With transition-state theory on r2SCAN+rVV10 (no better than guessing on published processes), we obtain for the initial uptake of MoCl5 after the inhibitor pinacolborane (100 Pa; a full layer wherever it stays) on adsorbate-free Mo(110) against non-crystalline Si₃N₄ with 4.3 NH₂ and 4.3 NH per square nanometre (precursor partial pressure 10 Pa) (remark: this method missed its lab check on sticking probabilities; first steps on ideal surfaces, not a film's selectivity; one patch of a glass that a learned potential made; the slab has a lower form; this approach missed its lab check on selectivity; uptake on Mo(110) is rough; uptake on Si3N4 is rough) a log10 of the uptake rate on Mo(110) over that on Si3N4 (250 °C) of 6.3.